Calculated properties

Calculations on orthorhombic CoPtW in Imm2 (-2% uniaxial strain parallel to [010]) with PET-OMat-S (machine-learned potential) yield a mean atomic volume of 14 Å^3/atom.